First-principles data

With r2SCAN meta-GGA, we obtain for substitutional F in diamond cubic silicon (space group Fd-3m, cubic) (remark: may be far off, from a poor partition) a Bader charge of the F atom in charge state +1 of -0.93 e, a Bader charge of the F atom in charge state 0 of -0.94 e and a Bader charge of the F atom in charge state -1 of -0.93 e.

Calculations on free-standing monolayer h-BN with a single B vacancy (in a periodic sheet of 71 atoms) with rev-vdW-DF2 on r²SCAN+rVV10 geometries yield a total magnetic moment of 1 μB, a size of the largest atomic moment that opposes the main one (in its PAW sphere) of 0.38 μB and a size of the largest atomic moment (in its PAW sphere) of 0.52 μB.

Calculations on a two-atom system of uncharged K and Co in free space (most stable electronic state found, plus sign indicates excess positive charge on the Co side) with scalar-relativistic r²SCAN yield an electric dipole moment at an internuclear distance of 0.5 Å of -2.66 D, an electric dipole moment at an internuclear distance of 0.6 Å of -3.69 D, an electric dipole moment at an internuclear distance of 0.7 Å of -2.70 D, an electric dipole moment at an internuclear distance of 0.8 Å of -0.33 D, an electric dipole moment at an internuclear distance of 0.9 Å of 1.42 D and an electric dipole moment at an internuclear distance of 1 Å of 1.91 D.

Calculations on the 10 non-hydroxyl O atoms (those within 4 Å of the defect) at interstitial H (charge +1; as a hydroxyl; nearest metals In at 2.6 Å, In at 2.7 Å, Zn at 2.9 Å, In at 3.2 Å and In at 3.3 Å) in amorphous In-Ga-Zn-O (In:Ga:Zn = 4:2:3) with r2SCAN meta-GGA (remark: not checked against measurements; a learned potential made the glass; without the cell's charged background, about 0.2 eV higher per unit of positive charge) yield an initial-state ⟨EB(defect) − EB(no defect)⟩ for the O 1s level of the same atoms of 0.20 eV.

Calculations on the surface step with line direction [1-10] on the (110) plane of molybdenum (Mo) (space group Im-3m, cubic) (unreconstructed, monatomic step, from vicinal (7 7 -2), terrace width 10.9 Å) with DFT (PBEsol) (remark: such dipoles came out smaller than the few measured ones) yield a step dipole per period along the edge (positive values lower the work function) of 0.362 D.

Calculations on single Sn atom on free-standing monolayer 1H-WS2 with one S of the top layer substituted by O with rev-vdW-DF2 on r²SCAN+rVV10 geometries (remark: not checked against measurements; assumes that the spin changes freely) yield an out-of-plane diffusion barrier across the sheet from the top side, from the landing site of 6.79 eV and an energy barrier for penetration through the sheet from below, measured from the landing site of 6.69 eV.

Calculations on the aqueous cleavage of the Si-N bond of Si(OH)3-NHSiH3 (a cluster model of silicon nitride) by water (helped by H2PO4⁻) (3 further explicit waters, etchant at 1 mol/L, associative path) with ωB97M-V/C-PCM//B3LYP-D4 (remark: this method missed its lab check; ωB97M-V's Si-N barriers are far below those from measured etch rates) yield a Gibbs free energy barrier at 25 °C (largest rise from the reactants or any preceding minimum) of 55.5 kJ mol⁻¹ and a common logarithm of the transition-state theory (TST) rate per bond per second in 1 molar etchant at 25 °C of 3.1.

Calculations on the surface dissociation step CH3NH2* + * → CH2NH2* + H* on Al/Sc-terminated Al3Sc(111) with rev-vdW-DF2 yield a C-H separation at the saddle point for the dissociating bond of 1.84 angstrom, a magnitude of the imaginary frequency at the transition state in the rigid-slab approximation of 286 cm⁻¹, a net QTAIM charge on the adsorbate in the transition state of -0.74 e and a ΔE_ZPE‡ for the forward reaction of -0.22 eV.

Calculations on HfO2 (space group P21/c) (baddeleyite structure, axes a < b < c, β = 100°, in shear on (101) along [010], other stresses relaxed) with RPBE (remark: the same calculation in r2SCAN missed its lab check) yield an ideal shear strength τ_max (first peak of true stress vs. strain) of 8.03 GPa.

With LAK, we obtain for Nb3Ru5B2 (space group P4/mbm, tetragonal) (after r2SCAN structural relaxation) a ballistic conductance per unit area across the (001) plane of 0.375 ×10¹⁵ S/m², a ballistic conductance per unit area across the (100) plane of 0.0937 ×10¹⁵ S/m², a ballistic conductance per unit area across the (110) plane of 0.0950 ×10¹⁵ S/m², a ballistic conductance per unit area across the (101) plane of 0.362 ×10¹⁵ S/m² and a ballistic conductance per unit area across the (111) plane of 0.350 ×10¹⁵ S/m².

With RPBE, we obtain for Zn at the coincidence interface between Cu(111) and bcc Ta(110) (1 solute per 0.78 nm², 14:10 surface unit cell match, twist angle 10.2°, Ta strain 3.1% and -2.7%) (remark: not checked against measurements; an idealized interface, with no sites tried inside the Ta) a ΔE_seg for the most stable segregation site, bulk Cu substitutional reference (negative = attractive) of -0.09 eV.

Calculations on wurtzite Al0.67Sc0.33N with Ge on 6.25% of the cation sites and compensating vacancies on 2.08% of the cation sites (stress-free, one quasi-random Al28Sc16Ge3N48 cell) with DFT-LDA (remark: not checked against measurements) yield a lattice parameter a of 3.250 angstrom and a lattice constant c of 4.930 angstrom.

With harmonic transition-state theory on RPBE//rev-vdW-DF2, we obtain for CH3NH2* dissociation to CH2NH2* + H* at the (111) surface of iridium a log10(k1/s⁻¹), forward step, T = 200 °C of 2.3, a log10(k1/s⁻¹), forward step, T = 300 °C of 4.1, a log10(k1/s⁻¹), forward step, T = 400 °C of 5.4, a log10(k_rev/s⁻¹) at 300 °C, per site at unit coverages of 4.1 and a log10 γ at 300 °C, γ = reaction probability per gas-surface collision of -7.1.

With r²SCAN-D4/SMD//B3LYP-D4, we obtain for the aqueous cleavage of the Ge-Si bond of GeH2(SiH3)-SiH3 (a cluster model of SiGe) by NH3 (3 further explicit waters, etchant at 1 mol/L, direct path with no adduct) (remark: this method missed its lab check; no saddle was found, so a constrained structure stands in for it) a Gibbs free energy of the first transition state (Ge-N bond formation and Ge-Si bond cleavage) relative to the separated reactants at 25 °C of 172.7 kJ mol⁻¹.

Calculations on the reaction N-SiH2Cl* + H → N-SiHCl* + H2 (hydrogen abstraction by a radical; following N-H* + SiH2Cl2 → N-SiH2Cl* + HCl; the grafted Si is bonded to one NH of the surface) on β-Si3N4(0001) with 6.0 surface NH2 and 6.0 surface NH species per square nanometre (periodic surface cell, 1.50 nm²) with r²SCAN+rVV10 (remark: not checked against measurements) yield a pre-reaction adsorption energy, negative when bound of -0.11 eV, an E_rxn (separated products vs. separated reactants) of -0.65 eV, a ΔE_rxn from the separated reactants to the adsorbed products, prior to desorption of -0.69 eV and a desorption energy of the gaseous product of 0.05 eV.

With r2SCAN meta-GGA, we obtain for ruthenium aluminide (RuAl) (space group Pm-3m, cubic) (uniaxial strain ⊥ (111), zero transverse strain) (remark: run without spin, though a magnetic state lies lower at the highest stress) a smallest Christoffel matrix eigenvalue ρv² over all directions at 12% tensile strain of 45.0 GPa and a smallest Christoffel matrix eigenvalue ρv² over all directions at 15% tensile strain of 27.9 GPa.

Calculations on NiHCl* dissociation to NiCl* + H* at the (111) surface of nickel with optB88-vdW//rev-vdW-DF2 (remark: this method puts whole depositions too far uphill) yield a surface reaction energy ΔE, each adsorbate in its own cell of 0.16 eV.

With LAK on r²SCAN geometries, we obtain for InAs (F-43m) with Sn on 6.25% of the In sites (1.1×10²¹ cm⁻³) (periodic array of neutral dopants, at the undoped r2SCAN+rVV10 lattice, no spin-orbit coupling) (remark: the same calculation in HSE06 missed its lab check; the sampled k-points may miss some valleys) an optical band gap widening (undoped host, same electron concentration, jellium background) of 1.411 eV, an electron optical effective mass (undoped host, same electron concentration, jellium background) of 0.270 m₀ and an unscreened Drude plasma energy with the dopants replaced by jellium at the same free-electron density of 2.38 eV.

Calculations on Al in place of Zn at the 180° domain wall on (10-10) in wurtzite ZnO (the zigzag inversion boundary IDB*, charge +1, one defect per 101 Å² of wall, wall moving held flat) with r²SCAN+rVV10 (remark: not checked against measurements; uncorrected for its images' field, which can attract the wall) yield a domain-wall step barrier through the defect, easier direction of 1.463 eV, an activation energy for the domain wall to step through the defect (harder direction) of 1.620 eV, a ΔE_barrier for the DW to pass the defect, overall, easier direction of 1.620 eV and an overall DW propagation barrier across the defect site (harder direction) of 1.622 eV.

Calculations on the reaction O-H* + RuO4 → O-RuO3(OH)* at a full inhibitor layer of benzotriazole (bound by benzotriazole + OH* → C6H4N3* + H2O; 2.1 per nm²), less one molecule per cell, on non-crystalline SiO2 with 4.1 surface OH groups per square nanometer (1.45 nm² surface unit cell, gas-phase pressure of 10 Pa) with transition-state theory on r²SCAN+rVV10 (remark: not checked against measurements; one patch of a glass that a learned potential made; the product can fall back, so it assumes a further step that takes 1 s; the reference layer relaxed to a lower form; the slab has a lower form; with estimated vibrations) yield a log10 of the net rate per site in s⁻¹ at 150 °C, ignoring competing reactions of -20.0, a log10 of the net rate per site in s⁻¹ at 250 °C, ignoring competing reactions of -18.5 and a log10 of the net rate per site in s⁻¹ at 350 °C, ignoring competing reactions of -17.5.

Calculations on Y/Gd co-doped o-HfO2 (nonpolar Pbcn, 3.12 cation% Y, 3.12 cation% Gd, 1.56% of O sites vacant for charge compensation) (relaxed lattice parameters and positions (zero stress), one Hf30YGdO63 SQS, no configurational averaging) with r2SCAN meta-GGA (remark: not checked against measurements) yield a min(apc, bpc, cpc) of 4.947 angstrom, an intermediate pseudo-cubic cell parameter of 5.232 angstrom and a longest cell edge in the pseudocubic setting of 5.710 angstrom.

Calculations on substitutional Pt on the W site at the 1/2⟨111⟩ screw dislocation in tungsten (W) (space group Im-3m, cubic) (b = 1/2⟨111⟩, ξ ∥ ⟨111⟩, defect repeated periodically every 8.2 Å along the line) with RPBE on PBEsol geometries (remark: the same calculation in r2SCAN missed its lab check) yield a defect–dislocation binding energy, positive for attraction of 1.30 eV.

With PBEsol on r²SCAN+rVV10 geometries, we obtain for H⁺ bound to O at the 180° (110) domain wall in orthorhombic Pca2_1 Hf0.5Zr0.5O2 (with the tetragonal pattern reversed and the polar layers in register, cations ordered in planes that alternate along c, charge +1, defect at (0.25, 0.25, 0.25) of the non-polar parent's cell, 4-fold O site, one defect per 74 Å² of wall, wall moving with oxygen crossing the cation plane) (remark: not checked against measurements; depends on the cell's width) a clean-wall barrier for an equal wall area of 0.256 eV.

With ωB97M-V//ωB97X-D3(BJ), we obtain for the gas-phase dissociation Ni(MeCp)F⁺ → NiF + MeCp⁺ (remark: not checked against measurements; spin-contaminated; a ground state's spin is unsure) an energy change on dissociation at 0 K of 3.18 eV.

With DFT (PBEsol), we obtain for a (110)-oriented rock-salt SrO/BaO superlattice (period of 2 + 1 cation planes, relaxed to zero stress) (remark: not checked against measurements) an energy relative to 0.667 rock-salt SrO + 0.333 rock-salt BaO of 42.8 meV per formula unit.

With r2SCAN meta-GGA, we obtain for wurtzite GaN co-doped with Ca (12.5% of cation sites) and Zr (12.5% of cation sites) (single-domain, fully relaxed Ga36Ca6Zr6N48 supercell, one special quasi-random structure) (remark: not checked against measurements) a piezoelectric stress constant e33 of 1.35 C m⁻², a piezoelectric stress constant e31 of -0.46 C m⁻², a piezoelectric stress constant e15 of -0.25 C m⁻² and a piezoelectric stress constant e31,f of a clamped thin film of -1.06 C m⁻².

Calculations on the reaction RuO4 → RuO3* + O* at a full inhibitor layer of HCOOH (bound by HCOOH → CHO2* + ½ H2; 6.7 per nm²) on clean Cu(111) surface (1.48 nm² surface unit cell, gas-phase pressure of 10 Pa) with transition-state theory on r²SCAN+rVV10 (remark: not checked against measurements; a surface atom is drawn up, over an unknown barrier; an unconfirmed saddle; the inhibitors move aside, over an unknown barrier; the product can fall back, so it assumes a further step that takes 1 s; with estimated vibrations) yield a log10 of the net rate per site in s⁻¹ at 150 °C, ignoring competing reactions of -8.1, a log10 of the net rate per site in s⁻¹ at 250 °C, ignoring competing reactions of -6.4 and a log10 of the net rate per site in s⁻¹ at 350 °C, ignoring competing reactions of -5.5.

With HISS, we obtain for oxygen vacancy in low-density amorphous InGaZnO4 (5.53 g/cm³) (remark: a learned potential made the glass; not checked against measurements; in r2SCAN it would probably ionise first at most sites; a larger cell would probably lower r2SCAN's barrier at most sites) a σ_sites of the minimum single-hop vacancy hopping barrier, q = 0 of 0.98 eV.

With ωB97M-V//ωB97X-D3(BJ), we obtain for the gas-phase dissociation Ni(PMe3)⁺ → Ni + PMe3⁺ (remark: not checked against measurements; unsure, as CCSD(T) disagrees; the double hybrid and the other functionals disagree) an energy change on dissociation at 0 K of 3.64 eV.

With r2SCAN meta-GGA, we obtain for an O atom (bonded to 4 In; 3.68 Å from the defect) at interstitial H (charge -1; as a hydroxyl; nearest metals In at 2.7 Å, In at 2.7 Å, In at 2.9 Å, In at 3.0 Å and Ga at 3.0 Å) in amorphous In-Ga-Zn-O (In:Ga:Zn = 3:1:1) (remark: such values missed their lab check; a learned potential made the glass; metals trap two of the electrons, and in HSE06 such forms are almost never as stable as charge +1) an electric quadrupole coupling constant C_Q of the O-17 nucleus of 2.29 MHz and an asymmetry parameter of the nuclear quadrupole interaction of 0.56.

With HSE06 on r²SCAN+rVV10 geometries, we obtain for a stack of α-In2Se3-type In2S3 (fourfold side up), α-In2Se3-type In2S3 (fourfold side down) and α-In2Se3-type In2S3 (fourfold side up) (bottom to top) in AcBbA BcCaB CbAaC stacking (anion positions in capital letters, lowest atomic plane first) (remark: not checked against measurements) an average electrostatic potential at the atoms of layer 2 relative to those of layer 1 (layers numbered from the bottom) of 30.4 mV and an average electrostatic potential at the atoms of layer 3 relative to those of layer 2 (layers numbered from the bottom) of -18.3 mV.

With r²SCAN+rVV10, we obtain for an O atom (in CH3O3S; bonded to S, and to 2 La of the surface; accepting an H bond from O) of the adsorbed product of the step OH* + MeSO3H → O3SMe* + H2O on hydroxyl-terminated hexagonal La2O3(0001) with a surface OH density of 10.0 nm⁻² (0.83 nm⁻² coverage) (remark: one of several forms of this termination; the surface is metastable, as it has a lower form; the product may have lower forms) a bond distance R(O–S) of 1.49 angstrom, a closest O–La contact distance to the surface of 2.70 angstrom, a maximum bond length r_max(O–La_surf) of 2.73 angstrom, a H···A distance as acceptor A in O–H···A of 2.20 angstrom and a perpendicular height above the outermost heavy atom of the adsorbate-free substrate of 0.1 angstrom.